- indium arsenide (110)/copper indium diselenide (110) heterojunction: HSE06 hybrid DFT (remark: this method missed its lab check) conduction band offset Ec(InAs) − Ec(CuInSe₂) -0.22 eV
- zinc telluride (110)/indium arsenide (110) heterojunction: r2SCAN+rVV10 with HSE06 band edges (remark: this method missed its lab check) conduction band offset Ec(ZnTe) − Ec(InAs) 1.60 eV
- beryllium telluride (110)/copper gallium diselenide (110) heterojunction: HSE06 hybrid DFT (remark: this method missed its lab check) conduction band offset Ec(BeTe) − Ec(CuGaSe₂) 1.31 eV
- copper aluminum ditelluride (110)/copper gallium telluride (110) heterojunction: r2SCAN+rVV10 with HSE06 band edges (remark: this method missed its lab check) conduction band offset Ec(CuAlTe₂) − Ec(CuGaTe₂) 0.62 eV
- F-43m GaAs(100) on F-43m BeTe(100), fit 2: r2SCAN+rVV10 with HSE06 band edges (remark: this method missed its lab check) conduction band offset Ec(GaAs) − Ec(BeTe) -1.07 eV
- R-3m TlBiTe2(10-14) on Fm-3m K2PdCl6(110): r2SCAN+rVV10 with HSE06 band edges conduction band offset Ec(TlBiTe₂) − Ec(K₂PdCl₆) 0.09 eV
- gallium antimonide (110)/zinc telluride (110) heterojunction: HSE06 hybrid DFT (remark: this method missed its lab check) conduction band offset Ec(GaSb) − Ec(ZnTe) -0.62 eV; vs experiment: the interface of GaSb with ZnTe: conduction band offset 1.25 eV (ZnTe's edge is the higher, (110) face, crystalline ZnTe on GaSb(110), photoemission)
- c-BN(110)/cubic carbon(110) heterojunction: r2SCAN+rVV10 with HSE06 band edges (remark: this method missed its lab check) conduction band offset Ec(BN) − Ec(C) -1.22 eV
- I-42d CuGaSe2(110) on Fd-3m Ge(110): r2SCAN+rVV10 with dielectric-dependent hybrid r2SCAN band edges (remark: this method missed its lab check) conduction band offset Ec(CuGaSe₂) − Ec(Ge) -0.05 eV
- cubic zinc sulfide (110)/beryllium selenide (110) heterojunction: r2SCAN+rVV10 with HSE06 band edges (remark: this method missed its lab check) conduction band offset Ec(ZnS) − Ec(BeSe) -0.47 eV
- thallium bismuth telluride (0001)/tungsten disulfide (0001) heterojunction: r2SCAN+rVV10 with HSE06 band edges conduction band offset Ec(TlBiTe₂) − Ec(WS₂) -0.43 eV
- copper aluminum ditelluride (110)/gallium antimonide (110) heterojunction: r2SCAN+rVV10 (remark: this method missed its lab check) conduction band offset Ec(CuAlTe₂) − Ec(GaSb) 0.90 eV
- copper indium sulfide (110)/copper gallium diselenide (110) heterojunction: HSE06 hybrid DFT (remark: this method missed its lab check) conduction band offset Ec(CuInS₂) − Ec(CuGaSe₂) -0.43 eV
- cubic cadmium sulfide (110)/gallium arsenide (110) heterojunction: r2SCAN+rVV10 with HSE06 band edges (remark: this method missed its lab check) conduction band offset Ec(CdS) − Ec(GaAs) -0.62 eV
- F-43m ZnSe(110) on F-43m GaP(110): HSE06 hybrid DFT (remark: this method missed its lab check) conduction band offset Ec(ZnSe) − Ec(GaP) -0.34 eV
- I-42d CuGaTe2(110) on F-43m ZnTe(110): r2SCAN+rVV10 with HSE06 band edges (remark: this method missed its lab check) conduction band offset Ec(CuGaTe₂) − Ec(ZnTe) -0.42 eV
- F-43m ZnSe(110) on I-42d CuInS2(110): r2SCAN+rVV10 with dielectric-dependent hybrid r2SCAN band edges (remark: this method missed its lab check) conduction band offset Ec(ZnSe) − Ec(CuInS₂) 0.88 eV
- silicon(110)/gallium arsenide (110) heterojunction: HSE06 hybrid DFT (remark: this method missed its lab check) conduction band offset Ec(Si) − Ec(GaAs) -0.48 eV; vs experiment: the interface of Si with GaAs: conduction band offset 0.19 eV (GaAs's edge is the higher, (110) face, amorphous Si on GaAs(110), photoemission)
- cubic cadmium sulfide (110)/indium arsenide (110) heterojunction: r2SCAN+rVV10 (remark: this method missed its lab check) conduction band offset Ec(CdS) − Ec(InAs) 0.36 eV
- F-43m BAs(110) on F-43m BeS(110): r2SCAN+rVV10 (remark: this method missed its lab check) conduction band offset Ec(BAs) − Ec(BeS) 0.12 eV
- boron phosphide (110)/silicon carbide (110) [F4̄3m] heterojunction: r2SCAN+rVV10 with dielectric-dependent hybrid r2SCAN band edges (remark: this method missed its lab check) conduction band offset Ec(BP) − Ec(SiC) 1.09 eV
- gallium arsenide (100)/zinc selenide (100) heterojunction, lattice match 2: r2SCAN+rVV10 with dielectric-dependent hybrid r2SCAN band edges (remark: this method missed its lab check) conduction band offset Ec(GaAs) − Ec(ZnSe) -0.64 eV; vs experiment: the interface of GaAs with ZnSe: conduction band offset 150 meV (ZnSe's edge is the higher, film, MBE ZnSe on n-type GaAs; varies with growth conditions, tunable pump photoreflectance)
- zinc selenide (110)/aluminum arsenide (110) heterojunction: HSE06 hybrid DFT (remark: this method missed its lab check) conduction band offset Ec(ZnSe) − Ec(AlAs) -0.25 eV
- copper indium telluride (110)/aluminum antimonide (110) heterojunction: HSE06 hybrid DFT (remark: this method missed its lab check) conduction band offset Ec(CuInTe₂) − Ec(AlSb) -0.71 eV
- magnesium oxide (100)/gallium arsenide (100) heterojunction, lattice match 2: r2SCAN+rVV10 with HSE06 band edges (remark: this method missed its lab check) conduction band offset Ec(MgO) − Ec(GaAs) 2.29 eV; vs experiment: the interface of GaAs with MgO: conduction band offset 2.2 eV (MgO's edge is the higher, n-type GaAs)
- F-43m InP(110) on F-43m ZnSe(110): r2SCAN+rVV10 with HSE06 band edges (remark: this method missed its lab check) conduction band offset Ec(InP) − Ec(ZnSe) -0.38 eV
- F-43m ZnS(110) on Fd-3m Si(110): r2SCAN+rVV10 with HSE06 band edges (remark: this method missed its lab check) conduction band offset Ec(ZnS) − Ec(Si) 0.68 eV
- zinc telluride (100)/cubic cadmium sulfide (100) heterojunction, lattice match 2: r2SCAN+rVV10 (remark: this method missed its lab check) conduction band offset Ec(ZnTe) − Ec(CdS) 1.37 eV
- silicon(100)/germanium(100) heterojunction, lattice match 2: r2SCAN+rVV10 with dielectric-dependent hybrid r2SCAN band edges (remark: this method missed its lab check) conduction band offset Ec(Si) − Ec(Ge) -0.32 eV; vs experiment: the interface of Ge with Si: conduction band offset 0.16 eV (Si's edge is the higher, average over several interfaces, amorphous or crystalline overlayers, photoemission)
- lithium fluoride (100)/germanium(100) heterojunction: r2SCAN+rVV10 with HSE06 band edges (remark: this method missed its lab check) conduction band offset Ec(LiF) − Ec(Ge) 5.35 eV
- aluminum arsenide (110)/copper indium sulfide (110) heterojunction: HSE06 hybrid DFT (remark: this method missed its lab check) conduction band offset Ec(AlAs) − Ec(CuInS₂) 1.01 eV
- cubic cadmium selenide (110)/copper gallium telluride (110) heterojunction: r2SCAN+rVV10 with HSE06 band edges (remark: this method missed its lab check) conduction band offset Ec(CdSe) − Ec(CuGaTe₂) -0.87 eV